First-principles data

1. 4H-SiC (P63mc), Be on C's site, 4H polytype, quasi-cubic (k) C site, charge -2, no free-carrier scattering, averaged over directions: HSE06 (partly with r2SCAN force constants) + T-matrix and Boltzmann transport (remark: the same calculation in r2SCAN missed its lab check on dopants that give free carriers; the defect's scattering is probably a little low; the change in the bonds probably reaches beyond the atoms calculated) defect concentration for a 10% reduction in lattice thermal conductivity at room temperature 1.1e+19 cm⁻³, defect concentration for a 50% reduction in lattice thermal conductivity at room temperature 2e+20 cm⁻³
2. bixbyite indium sesquioxide (Ia-3), In-site Ag, C2-symmetric In site, neutral: PBEsol (partly with r2SCAN force constants) + T-matrix and Boltzmann transport (remark: the same calculation in r2SCAN missed its lab check; the change in the bonds probably reaches beyond the atoms calculated) defect concentration for a 10% reduction in lattice thermal conductivity at room temperature 2.2e+20 cm⁻³
3. B3 aluminium phosphide, Si interstitial, charge +2, no free-carrier scattering: r2SCAN + T-matrix and Boltzmann transport (remark: this method missed its lab check on dopants that give free carriers; the defect's scattering is probably a little low; rough, as an atom is too loosely held to be harmonic) defect concentration for a 10% reduction in lattice thermal conductivity at room temperature 3.3e+18 cm⁻³, defect concentration for a 50% reduction in lattice thermal conductivity at room temperature 5.1e+19 cm⁻³
4. wurtzite aluminium nitride (P6$_{3}$mc), Al-site Co, neutral, 4 unpaired electrons, averaged over directions: r2SCAN + T-matrix and Boltzmann transport (remark: this method missed its lab check; leaves out scattering by the defect's spin or reorientation) defect concentration for a 10% reduction in lattice thermal conductivity at room temperature 5.9e+18 cm⁻³, defect concentration for a 50% reduction in lattice thermal conductivity at room temperature 1e+20 cm⁻³
5. corundum (aluminium oxide), Al-site Be, charge -1, Be relaxed off the site, no free-carrier scattering, averaged over directions: r2SCAN + T-matrix and Boltzmann transport (remark: this method missed its lab check on dopants that give free carriers; the defect's scattering is probably a little low) defect concentration for a 10% reduction in lattice thermal conductivity at room temperature 7.4e+19 cm⁻³
6. zinc-blende GeSi, Si-site Zn, ordered model, charge -2, no free-carrier scattering: r2SCAN + T-matrix and Boltzmann transport (remark: this method missed its lab check on dopants that give free carriers; the real, disordered material conducts heat much less well) defect concentration for a 10% reduction in lattice thermal conductivity at room temperature 4.3e+18 cm⁻³, defect concentration for a 50% reduction in lattice thermal conductivity at room temperature 7.9e+19 cm⁻³
7. wurtzite zinc(II) oxide (P6$_{3}$mc), Zn-site As, charge +3, no free-carrier scattering, averaged over directions: HSE06 (partly with r2SCAN force constants) + T-matrix and Boltzmann transport (remark: the same calculation in r2SCAN missed its lab check on dopants that give free carriers; the defect's scattering is probably a little low) defect concentration for a 10% reduction in lattice thermal conductivity at room temperature 6.1e+18 cm⁻³, defect concentration for a 50% reduction in lattice thermal conductivity at room temperature 1.1e+20 cm⁻³
8. rutile germanium oxide, O-site N, charge -1, no free-carrier scattering, averaged over directions: r2SCAN + T-matrix and Boltzmann transport (remark: this method missed its lab check on dopants that give free carriers; the defect's scattering is probably a little low) defect concentration for a 10% reduction in lattice thermal conductivity at room temperature 2.8e+20 cm⁻³
9. diamond cubic Si (Fd-3m), Se on Si's site, charge +2, no free-carrier scattering: HSE06 (partly with r2SCAN force constants) + T-matrix and Boltzmann transport (remark: the same calculation in r2SCAN missed its lab check on dopants that give free carriers; from a small supercell, whose images affect the defect strongly) defect concentration for a 10% reduction in lattice thermal conductivity at room temperature 6.7e+18 cm⁻³, defect concentration for a 50% reduction in lattice thermal conductivity at room temperature 1.3e+20 cm⁻³
10. zinc-blende indium(III) phosphide, P-site Sb, neutral: r2SCAN + T-matrix and Boltzmann transport (remark: this method missed its lab check) defect concentration for a 10% reduction in lattice thermal conductivity at room temperature 2.2e+18 cm⁻³, defect concentration for a 50% reduction in lattice thermal conductivity at room temperature 6e+19 cm⁻³
11. cubic boron monoarsenide, B-site Ru, charge +1, no free-carrier scattering: HSE06 (partly with r2SCAN force constants) + T-matrix and Boltzmann transport (remark: the same calculation in r2SCAN missed its lab check on dopants that give free carriers; from a small supercell, whose images affect the defect strongly) defect concentration for a 10% reduction in lattice thermal conductivity at room temperature 4.9e+17 cm⁻³, defect concentration for a 50% reduction in lattice thermal conductivity at room temperature 5.4e+18 cm⁻³
12. zinc-blende boron nitride, N-site F, neutral: r2SCAN + T-matrix and Boltzmann transport (remark: this method missed its lab check; rough, as a distortion around the defect is nearly unstable) defect concentration for a 10% reduction in lattice thermal conductivity at room temperature 4e+18 cm⁻³, defect concentration for a 50% reduction in lattice thermal conductivity at room temperature 6e+19 cm⁻³
13. ZnInGaO4 (R3m), vacancy on O's site, ordered model, (1 Ga + 3 Zn)-coordinated O site, neutral, averaged over directions: r2SCAN + T-matrix and Boltzmann transport (remark: this method missed its lab check; the real, disordered material conducts heat much less well; a lower structure may have been missed; this charge state may not be the stable one) defect concentration for a 10% reduction in lattice thermal conductivity at room temperature 2.8e+19 cm⁻³, defect concentration for a 50% reduction in lattice thermal conductivity at room temperature 6.3e+20 cm⁻³
14. zinc-blende boron monophosphide (F-43m), P-site Cl, charge +2, no free-carrier scattering: r2SCAN + T-matrix and Boltzmann transport (remark: this method missed its lab check on dopants that give free carriers) defect concentration for a 10% reduction in lattice thermal conductivity at room temperature 1.8e+18 cm⁻³, defect concentration for a 50% reduction in lattice thermal conductivity at room temperature 4.2e+19 cm⁻³
15. wurtzite indium(III) nitride (P6$_{3}$mc), In-site Ga, neutral, averaged over directions: r2SCAN + T-matrix and Boltzmann transport (remark: this method missed its lab check) defect concentration for a 10% reduction in lattice thermal conductivity at room temperature 1.1e+19 cm⁻³, defect concentration for a 50% reduction in lattice thermal conductivity at room temperature 2.5e+20 cm⁻³
16. β-trisilicon tetranitride (P6$_{3}$/m), Si-site Fe, charge -1, 5 unpaired electrons, no free-carrier scattering, averaged over directions: r2SCAN + T-matrix and Boltzmann transport (remark: this method missed its lab check on dopants that give free carriers; the defect's scattering is probably a little low; leaves out scattering by the defect's spin or reorientation; this method makes the pure crystal's conductivity far too high; a defect's relative effect may be much too large) defect concentration for a 10% reduction in lattice thermal conductivity at room temperature 5.2e+18 cm⁻³, defect concentration for a 50% reduction in lattice thermal conductivity at room temperature 8e+19 cm⁻³
17. monoclinic HfO2 (P21/c), H on O's site, threefold O site, charge -1, H relaxed off the site, no free-carrier scattering, averaged over directions: HSE06 (partly with r2SCAN force constants) + T-matrix and Boltzmann transport (remark: the same calculation in r2SCAN missed its lab check on dopants that give free carriers; the defect's scattering is probably a little low; the change in the bonds probably reaches beyond the atoms calculated; the host's anharmonic force constants fit less well than usual; rough, as an atom is too loosely held to be harmonic) defect concentration for a 10% reduction in lattice thermal conductivity at room temperature 2.6e+19 cm⁻³, defect concentration for a 50% reduction in lattice thermal conductivity at room temperature 4.8e+20 cm⁻³
18. wurtzite beryllia (P6$_{3}$mc), Be-site Zn, charge -2, no free-carrier scattering, averaged over directions: HSE06 (partly with r2SCAN force constants) + T-matrix and Boltzmann transport (remark: the same calculation in r2SCAN missed its lab check on dopants that give free carriers; the defect's scattering is probably a little low) defect concentration for a 10% reduction in lattice thermal conductivity at room temperature 3.1e+18 cm⁻³, defect concentration for a 50% reduction in lattice thermal conductivity at room temperature 3.4e+19 cm⁻³
19. aluminium antimonide (F-43m), Al-site In, neutral: r2SCAN + T-matrix and Boltzmann transport (remark: this method missed its lab check) defect concentration for a 10% reduction in lattice thermal conductivity at room temperature 6e+18 cm⁻³, defect concentration for a 50% reduction in lattice thermal conductivity at room temperature 1e+20 cm⁻³
20. β-gallia (C2/m), Ga-site Sb, octahedral Ga site, neutral, averaged over directions: HSE06 (partly with r2SCAN force constants) + T-matrix and Boltzmann transport (remark: the same calculation in r2SCAN missed its lab check) defect concentration for a 10% reduction in lattice thermal conductivity at room temperature 2.9e+19 cm⁻³, defect concentration for a 50% reduction in lattice thermal conductivity at room temperature 5.8e+20 cm⁻³
21. rutile stannic oxide, O-site N, charge -1, no free-carrier scattering, averaged over directions: PBEsol (partly with r2SCAN force constants) + T-matrix and Boltzmann transport (remark: the same calculation in r2SCAN missed its lab check on dopants that give free carriers; the defect's scattering is probably a little low) defect concentration for a 10% reduction in lattice thermal conductivity at room temperature 1.9e+20 cm⁻³
22. zinc-blende AlAs (F-43m), O on As's site, charge +1, O relaxed off the site, no free-carrier scattering: PBEsol (partly with r2SCAN force constants) + T-matrix and Boltzmann transport (remark: the same calculation in r2SCAN missed its lab check on dopants that give free carriers; the defect's scattering is probably a little low) defect concentration for a 10% reduction in lattice thermal conductivity at room temperature 3.9e+18 cm⁻³, defect concentration for a 50% reduction in lattice thermal conductivity at room temperature 4.9e+19 cm⁻³
23. zinc-blende gallium(III) arsenide, V_As, charge +3, no free-carrier scattering: PBEsol (partly with r2SCAN force constants) + T-matrix and Boltzmann transport (remark: the same calculation in r2SCAN missed its lab check on dopants that give free carriers; the defect's scattering is probably a little low; a lower structure may have been missed; this charge state may not be the stable one) defect concentration for a 10% reduction in lattice thermal conductivity at room temperature 3.2e+18 cm⁻³, defect concentration for a 50% reduction in lattice thermal conductivity at room temperature 5e+19 cm⁻³
24. cubic diamond (carbon), W interstitial, neutral: r2SCAN + T-matrix and Boltzmann transport (remark: this method missed its lab check) defect concentration for a 10% reduction in lattice thermal conductivity at room temperature 7.6e+17 cm⁻³, defect concentration for a 50% reduction in lattice thermal conductivity at room temperature 1.1e+19 cm⁻³
25. alpha-germanium, substitutional B atom, charge -1, no free-carrier scattering: HSE06 (partly with r2SCAN force constants) + T-matrix and Boltzmann transport (remark: the same calculation in r2SCAN missed its lab check on dopants that give free carriers; from a small supercell, whose images affect the defect strongly) defect concentration for a 10% reduction in lattice thermal conductivity at room temperature 3.4e+19 cm⁻³, defect concentration for a 50% reduction in lattice thermal conductivity at room temperature 6.5e+20 cm⁻³
26. rock-salt magnesia, Mg-site Ce, charge +2, no free-carrier scattering: PBEsol (partly with r2SCAN force constants) + T-matrix and Boltzmann transport (remark: the same calculation in r2SCAN missed its lab check on dopants that give free carriers; the defect's scattering is probably a little low) defect concentration for a 10% reduction in lattice thermal conductivity at room temperature 1.4e+19 cm⁻³, defect concentration for a 50% reduction in lattice thermal conductivity at room temperature 2.1e+20 cm⁻³